First-principles data

A C atom (in C9H23HfN2O; bonded to 3 H and N; 3.9 Å above the adsorbate-free surface's top heavy atom) of the adsorbed product of the step O-Hf(NEtMe)3* + iPrOH → O-Hf(NEtMe)2(OiPr)* + HNEtMe (earlier: Hf(NEtMe)4 binds at O-H and loses NEtMe as HNEtMe) on α-cristobalite SiO2(101) slab with single (Q3) silanols at a coverage of 4.9 nm⁻² (0.61 nm⁻² coverage) was studied in HSE06 ΔSCF on r2SCAN+rVV10 geometries (remark: not checked against measurements; the product may have lower forms), where its core-level C 1s binding-energy shift (relative to C bonded to 3 H and N in gaseous Hf(NEtMe)4) equals -0.13 eV.
Within HSE06 ΔSCF on r2SCAN+rVV10 geometries, a C atom (in C6H18N3Zr; bonded to 3 H and N; C-N 1.45 Å) of reacted ZrCp(NMe2)3 (split into C6H18N3Zr (on Al and O) and C5H5 (on Al)) on bare α-Al2O3(0001) (coverage 0.73 per nm²) (remark: not checked against measurements; other products may be lower) is found to have a core-level C 1s binding-energy shift (relative to C bonded to 3 H and N in gaseous ZrCp(NMe2)3) of -0.76 eV.
A C atom (in C4H12N2Sn; bonded to 3 H and N; one of 4 alike) of reacted Sn(NMe2)4 (split into C4H12N2Sn (on Mo) and 2 × C2H6N (on Mo)) on bare (110)-oriented molybdenum surface (0.89 nm⁻² coverage) was studied in PBEsol ΔSCF on r2SCAN+rVV10 geometries (remark: not checked against measurements; other products may be lower; the hole is probably overscreened in this small cell; a charge-transfer final state, so the main line may lie higher), where its core-level C 1s binding-energy shift (relative to C bonded to 3 H and N in gaseous Sn(NMe2)4, after adding the adsorbate-free surface's work function) equals -0.13 eV.
A C atom (bonded to 2 H, C and Ru; one of 2 alike) of intact adsorbed tricarbonyl(2,3-dimethylbutadiene)ruthenium on surface-hydroxylated m-HfO2(-111) (2.3 OH_t and 2.3 OH_br per nm²) (0.76 nm⁻² coverage) was studied in HSE06 ΔSCF on r2SCAN+rVV10 geometries (remark: not checked against measurements), where its core-level C 1s binding-energy shift (relative to C bonded to 2 H, C and Ru in gaseous Ru(dmbd)(CO)3) equals -0.01 eV.
Within RPBE ΔSCF on r2SCAN+rVV10 geometries, a C atom (in C6H12; bonded to 2 H and 2 C; one of 2 alike) of reacted 3-hexyne (turned into C6H11 (with H from the slab, on H and Ru)) on Ru(0001) with 1 ML of H in fcc sites (0.99 nm⁻² coverage) (remark: not checked against measurements; other products may be lower) is found to have a core-level C 1s binding-energy shift (relative to C bonded to 2 H and 2 C in gaseous hexyne, after adding the adsorbate-free surface's work function) of -2.13 eV.
A C atom (in CO; bonded to O, and to 2 Si of the surface) of reacted CO (inserted into a surface Si-Si bond) on F/Si(100)-(2×1) (1 ML, one F per dimer atom) (0.85 nm⁻² coverage) was studied in PBEsol ΔSCF on r2SCAN+rVV10 geometries (remark: not checked against measurements; other products may be lower; less sure, as electrons probably drifted into a level that the hole pulls down), where its core-level C 1s binding-energy shift (relative to C bonded to O in gaseous CO) equals -4.72 eV.